First-principles data

Compound; Method; Interface energy per unit area [J m⁻²]
Ti3Pt on GaSb(110); r²SCAN; 0.41
ErSi on Si(111), with segregated Te; r²SCAN; 0.92